Within DFT-HSE06, ZnGa2Se4 (space group No. 112) is found to have a volume of 24 Å³/atom. MnN2 (space group Pa-3) (no spin) was studied in DFT-r2SCAN, where its volume equals 8 Å³/atom. Mg3BiAs2P (space group No. 47) was studied in r2SCAN+rVV10, where its volume equals 22 Å³/atom. Within DFT-r2SCAN, BaFeTe3 (space group No. 2) is found to have a volume of 35 Å³/atom. Within r2SCAN+rVV10, Sn2MoTe5 (space group No. 143) is found to have a volume of 31 Å³/atom. Within DFT-r2SCAN, Ru34SiO2 (space group No. 164) is found to have a volume of 13 Å³/atom. CaRuSiSe5 (space group No. 19) was studied in DFT-r2SCAN, where its volume equals 23 Å³/atom. Within r2SCAN+U, Rb3LiMn2ScF11 (space group No. 69) is found to have a volume of 14 Å³/atom. CrTh2N4 (space group No. 139) was studied in DFT-r2SCAN, where its volume equals 13 Å³/atom. Y3InN4 (space group No. 156) was studied in DFT-r2SCAN, where its volume equals 15 Å³/atom. Within DFT-r2SCAN, Ba5Zr2P3 (space group P21/c) is found to have a volume of 42 Å³/atom. V2AlAs3 (space group No. 186) was studied in r2SCAN+rVV10, where its volume equals 19 Å³/atom. NaSiON (space group No. 33) was studied in DFT-r2SCAN, where its volume equals 12 Å³/atom. Within DFT-r2SCAN, EuNb2V2 (space group No. 139) is found to have a volume of 19 Å³/atom. Within DFT-r2SCAN, Mg2O (space group No. 129) is found to have a volume of 13 Å³/atom. Within r2SCAN+U, PtAu2CrO6 (space group No. 66) is found to have a volume of 12 Å³/atom.